With r²SCAN, we obtain for zircon-type YAsO4 [I41/amd] an electron effective mass of 0.50 m_0. With r2SCAN+U+rVV10, we obtain for Tl2MnBr4Cl [P4/mmm] a site-resolved magnetic moment (Mn) of 4.02 μB and a site-resolved magnetic moment (Br) of -0.07 μB. Calculations on tetragonal Y-Mg-In compound YMg2In [P4/mmm] with r²SCAN yield a mean imaginary dielectric constant ε₂ due to interband transitions at wavelengths of 800 to 2500 nm of 23. Calculations on Y2Se2S [Immm] with r2SCAN+rVV10 yield a convex hull distance ΔE_hull of 37 meV atom⁻¹, a cohesive energy Ec of 5.67 eV/atom and a mass density of 4.45 g cm⁻³. Calculations on trigonal nickel niobium oxide (NiNb2O6) [P321] with r2SCAN+U yield an average partial charge on nickel by Bader partitioning of 1.38 e, an average partial charge on niobium by Bader partitioning of 2.88 e and an average partial charge on oxygen by Bader partitioning of -1.19 e. Calculations on orthorhombic barium cadmium arsenide (Ba2CdAs2) [Cmc21] with r2SCAN+rVV10 yield a K/μ of 1.74, a longitudinal elastic wave velocity (vl) of 3.58 km s⁻¹, a sound velocity vT (shear mode) of 2.04 km s⁻¹, a Debye velocity of 2.27 km s⁻¹, a Debye temperature (ΘD) of 212 K and a minimum phonon thermal conductivity of 0.42 W/(m K). With r²SCAN, we obtain for monoclinic Ra3Pb(SO4)4 [Pm] a number of electrons in occupied 2p states per O atom of 5.0 and a DOS-weighted average of E − E_VBM over occupied O 2p states of -2.50 eV. With r²SCAN, we obtain for CaPd2Zn5 [Immm] an average volume per atom of 17.5 Å³ per atom. With r²SCAN, we obtain for monoclinic Ba-Ni-Au-Zn compound Ba8NiAu2Zn [P2/m] a site-resolved magnetic moment (Zn) of 0.12 μB. Calculations on monoclinic barium rhodium oxide (Ba2Rh3O8) [C2/m] with r²SCAN yield an energy separation to the next valence band of the same spin of 0.01 eV. With r²SCAN, we obtain for tetragonal magnesium iridium silicide (MgIr2Si) [P4/mmm] a ρλ along the worst axis of 14.9 ×10⁻¹⁶ Ω m². With r²SCAN, we obtain for orthorhombic Hf-Nb-Mo compound HfNbMo [Imma] a number of electrons in occupied 5d states per Hf atom of 2.8, a Hf 5d-band center vs. EF (occupied states) of -1.25 eV, a number of electrons in occupied 4d states per Nb atom of 4.3, a Nb 4d-band center vs. EF (occupied states) of -1.73 eV, a number of electrons in occupied 4d states per Mo atom of 5.3 and a Mo 4d-band center vs. EF (occupied states) of -1.84 eV. Calculations on orthorhombic Ti-Ta-Sn compound Ti3TaSn2 [Cmmm] with r²SCAN yield a DOS(EF) of 0.60 per eV per atom. Calculations on orthorhombic Mg-Ir-Pt compound MgIrPt2 [Cmmm] with r²SCAN yield a DOS(EF) of 0.67 per eV per atom. Calculations on triclinic C5H9NS2 [P-1] with r2SCAN+SOC yield a VB spin splitting of 0.00 meV, a VB spin-splitting coefficient α of 0.00 eV Å, a spin splitting of the conduction band of 0.00 meV and a k-linear conduction-band spin-splitting coefficient of 0.00 eV Å. Calculations on orthorhombic Co-Ir compound Co4Ir5 [Immm] with r²SCAN yield an average partial charge on cobalt by Bader partitioning of 0.40 e and an average partial charge on iridium by Bader partitioning of -0.32 e. With r2SCAN+rVV10 shifted to the HSE06 gap, we obtain for monoclinic Cd3AsBrCl2 [Pm] a static index of refraction (electronic only) of 2.18, a high-frequency relative permittivity of 4.76, an index of refraction n for 589 nm light of 2.38, a Δn (long-wavelength limit) of 0.163, a refractive-index anisotropy at 589 nm of 0.225 and a lowest photon energy with direct absorption coefficient α_dir ≥ 1 μm⁻¹ of 1.81 eV. Calculations on tetragonal barium strontium titanium nitride (BaSrTi2N4) [P4mm] with r²SCAN yield a Ti–N nearest-neighbor distance of 1.81 angstrom, a Ba–N nearest-neighbor distance of 2.73 angstrom and a Sr–N nearest-neighbor distance of 2.78 angstrom. Calculations on hexagonal Ta4InSiC2 [P-6m2] with r²SCAN yield a reflectance trough wavelength of 400 nm and a dip reflectivity R_dip of 45 %. Calculations on hexagonal Mg-Pd-Au-Ga compound Mg3PdAu2Ga3 [P-62m] with r²SCAN yield an average partial charge on magnesium by Bader partitioning of 1.61 e, an average partial charge on palladium by Bader partitioning of -1.28 e, an average partial charge on gold by Bader partitioning of -1.76 e and an average partial charge on gallium by Bader partitioning of -0.02 e. Calculations on orthorhombic cobalt tantalum sulfide (CoTa2S5) [Cmcm] with r2SCAN+rVV10 yield a main component Vzz of the EFG tensor at Co of 7.43 ×10²¹ V/m², an EFG asymmetry parameter η at the Co site of 0.07, a Co quadrupolar coupling magnitude of 75.4 MHz, a frequency of the uppermost Co NQR line of 16.2 MHz, a main component Vzz of the EFG tensor at Ta of 8.99 ×10²¹ V/m² and an EFG asymmetry parameter η at the Ta site of 0.73. With r²SCAN, we obtain for SrAgAu2Ge [Imm2] a number of electrons in occupied 4d states per Ag atom of 9.8, an Ag 4d-band center vs. EF (occupied states) of -4.94 eV, a number of electrons in occupied 5d states per Au atom of 9.7, an Au 5d-band center vs. EF (occupied states) of -4.60 eV, a number of electrons in occupied 4s states per Ge atom of 1.6 and a Ge 4s-band center vs. EF (occupied states) of -8.78 eV. Calculations on SrCoPoO5 [C2/c] with r2SCAN+U yield an electron effective mass along [010] of 0.44 m_0, an electron effective mass m* parallel to the reciprocal axis a* of 0.49 m_0 and an electron m* (∥ c) of 0.67 m_0. With HSE06, we obtain for Ba6PN2F3 [C2/m] a theoretical VBM–CBM gap of 1.86 eV.